Computed values

Calculations on tetragonal MgCd₂Sn (space group P4/mmm) with BEEF-vdW yield a volume per atom of 24.2 Å³ per atom.